Computed values

rVV10 gives a sheet of SnZnS2 (Cm) (2 layers) (remark: doubtful) an E_vac − E_VBM of 6.04 eV.
PBEsol gives a neutral Ge vacancy (site 2 of 2) in Mg2Ge (P31m) (27-atom cell) a density of states within about 0.4 eV of the Fermi energy of 0.296 states/eV per atom.
r2SCAN gives the (010) surface of Hf3Ti2TaN6 (C2/m) (14.0 Å film) a work function Φ of 3.19 eV.
HSE06 predicts that AmAs (Fm-3m) has a computed energy gap of 0.00 eV.
PET-MAD-S 1.6 (machine-learned potential) gives a (001) slab of orthorhombic Ge₃MgSr (Cmcm, no. 63) (thickness t = 8.1 Å) a surface energy of 0.73 J/m^2.
r2SCAN predicts that a (100) slab of tetragonal AgLaO (P4/nmm, no. 129) (thickness t = 6.0 Å) has a surface energy of 0.82 J/m^2.
PBEsol gives a Cl-on-O substitution (Cl_O) (site 1 of 7) in triclinic O₇TaY₃ (P1̄, no. 2) (1 out of 28) a net spin magnetic moment per cell of 1 Bohr magnetons and a maximum site-projected spin moment of 0.289 Bohr magnetons.
r2SCAN predicts that tetragonal CoZr₂ (I4/mcm, no. 140) has a density of states within about 0.4 eV of the Fermi energy of 1.036 states/eV per atom.